Calculated properties

formula, space group, functional, polycrystalline transverse sound velocity [km s⁻¹], elastic Debye temperature θ_D [K]
Mg4CaSrSb4, "P2/m, monoclinic", PBEsol, 2.571, 277.0
Al2LiNaSe4, "C2221, orthorhombic", PBEsol, 1.634, 186.8
ordered Sn0.5Ge0.5, "P63mc, hexagonal", GFN1-xTB (tight binding), 2.029, 222.7
Al4P2AsSb, "P-42m, tetragonal", PBEsol, 3.425, 398.6